BaCa₂Ag₃O₆ (No. 12)
functional: HSE06
DOS near EF (about ±0.4 eV): 0.123 states/eV per atom